DFT results

The complex formed by a lanthanum-on-hafnium substitution and lithium in an interstitial position in monoclinic hafnium(IV) oxide (P2_1/c, #14) (net charge +2, spin quantum number 1, approx. C1 local symmetry) was studied in r2SCAN on HSE06 geometries, where its total hafnium spin population equals -0.06 electrons, its total lanthanum spin population equals 0.04 electrons, its total lithium spin population equals -0.01 electrons and its total oxygen spin population equals 2.02 electrons.
GaN (wurtzite), Sr content 8.33% and Hf content 8.33% of cation sites (fully relaxed, single Ga40Sr4Hf4N48 SQS) was studied in r2SCAN (remark: not checked against measurements), where its static relative permittivity εr normal to c at constant strain equals 10.79 and its static k value along c at fixed strain equals 12.65.
an extra tungsten atom in organosilicate glass (SiCOH) with one methyl group per three Si (ground-state site in each structural model, averaged over models) was studied in r2SCAN (remark: not checked against measurements; the glass is a bond-switching model), where its (+2/+1) double donor level above the valence band equals 1.72 eV and its (+1/0) donor level above the valence band equals 2.61 eV.
Within optB88-vdW//rev-vdW-DF2, the reaction SiH2Cl2* → SiH2Cl* + Cl* on Si-terminated NbSi2(10-12) precovered with 7.8 CH3 per nm² (1.53 nm² cell) (remark: the same calculation in rev-vdW-DF2 missed its lab check on clean surfaces' barriers; the surface itself rearranges; it may split as it lands; the layer rearranges into a higher form than its reference, and a lower one may exist; may include a further rebuilding of the surface) is found to have a reaction barrier measured from the adsorbed reactant of 1.17 eV.
A bismuth-on-boron substitution in Al7BN8 (Cm, #8) (alloy with ordered site occupancies) was studied in r2SCAN with HSE06 band edges (remark: spin-orbit coupling matters here, and is left out; the host's gap may be too narrow), where its (+2/+1) double donor level above the valence band equals 1.38 eV, its (+2/+1) double donor level below the conduction band equals 3.70 eV, its (+1/0) donor level above the valence band equals 2.00 eV, its (+1/0) donor level below the conduction band equals 3.09 eV, its (0/-2) transition level above the valence band equals 4.33 eV and its (0/-2) transition level below the conduction band equals 0.76 eV.
Within r2SCAN, Si on Ta's site in TaN (P-62m) (the lowest of the inequivalent sites) (remark: not checked against measurements; may not be converged with the cell's size) is found to have a solution energy of Si relative to bulk Si and bulk Ta of 2.92 eV.
Within HISS, the complex formed by a tungsten-on-indium substitution and an oxygen self-interstitial in indium gallium zinc oxide (P2/m, #10) (cation-ordered structure, In site coordinated by 6 O, average distance 2.19 Å, total magnetic moment 0 μB for q = +3 and 1 μB for q = +2, metastable configuration for q = +2) (remark: one charge is never the lowest (negative U); such barriers missed their lab check, and real ones can be far lower) is found to have a classical electron trapping barrier from configuration-coordinate potential energy curves, defect charge +3 before capture of 0.04 eV, an electron capture barrier from Marcus theory (initial charge state +3) of 0.05 eV, a ΔEb for hole capture, q = +2 (classical, from potential energy curves along the configuration coordinate) of 0.63 eV and a Marcus-theory energy barrier to hole capture, initial charge +2 of 0.49 eV.
the reaction Sc(Me-amd)3* → Sc(CH3NC(CH3)NCH2)(Me-amd)2* + H* on Al/Sc-terminated Al3Sc(111) precovered with 6.9 H per nm² (2.03 nm² cell, Me-amd: N,N'-dimethylacetamidinate) was studied in optB88-vdW//rev-vdW-DF2 (remark: the same calculation in rev-vdW-DF2 missed its lab check on clean surfaces' barriers; the layer rearranges into a higher form than its reference, and a lower one may exist; the search may have missed a lower arrangement of the layer), where its reaction barrier measured from the adsorbed reactant equals 1.19 eV and its saddle-point energy with respect to the gaseous reactant equals -1.01 eV.